Calculations on tetragonal CdMn2Ge [I4mm] with r²SCAN+rVV10 (remark: doubtful: the cells may be in different spin or electronic states, so their differences needn't come from the stated change) yield an enthalpy of formation of 0.31 eV atom⁻¹. Calculations on tetragonal Au8NiMnSc2 [I4/mmm] with DFT-r2SCAN yield a calculated electronic band gap of 0.00 eV. With DFT-PBEsol, we obtain for cubic Hf4N [Pm-3m] (-2.25% axial strain along [001] at fixed cross-section) (remark: without LO-TO splitting) an ω_max(Γ) of 570 cm⁻¹. Calculations on Zr2Mg [I4/mmm] (on the lattice of Zr2Cd) with DFT-PBEsol yield a mean density of states in a window of roughly ±0.2 eV centred on EF of 0.889 states/eV per atom, a Fermi-surface average of vF of 3.202 10⁵ m/s, a ħω_p (directional average) of 3.940 eV, a ħω_p,ab of 4.187 eV, an intraband plasma frequency ωp (E ∥ c) of 3.393 eV and a ρ0λ averaged over transport directions of 13.88 10⁻¹⁶ Ω m². With WC, we obtain for NaMgSb [F-43m] an enthalpy of formation of -0.46 eV atom⁻¹. With HSE03, we obtain for rhombohedral Ti2WTaC4 [R3m] a mean density of states in a window of roughly ±0.2 eV centred on EF of 0.281 states/eV per atom. Calculations on cubic AuCu4Lu [F-43m] with DFT-HSE06 (remark: without LO-TO splitting) yield an ω_max(Γ) of 278 cm⁻¹. Calculations on monoclinic VHf2CN2 [Cm] (fixed Nb2VCN2 cell) with DFT-HSE06 yield a calculated electronic band gap of 0.00 eV. Calculations on In3AlO6 [P-6m2] with MACE-MPA-0 (machine-learned potential) yield a volume of 12.7 Å³/atom. With DFT-HSE06, we obtain for tetragonal B2PAs [I-42d] a calculated minimum vertical band gap of 2.089 eV. With DFT-r2SCAN, we obtain for orthorhombic Y2MgO4 [Cmcm] a ρ of 4.790 g/cm^3, a mean nearest-neighbour distance of 2.197 angstrom, an a of 3.207 angstrom, a unit-cell parameter b of 10.73 angstrom, a length of lattice vector c of 10.73 angstrom and a Mg–neighbour distance averaged over the 2 closest atoms of 2.072 angstrom. With DFT-HSE06, we obtain for Ti3InO [Cmmm] (remark: doubtful: it includes the strain energy of another functional's geometry) an enthalpy of formation of -1.15 eV atom⁻¹.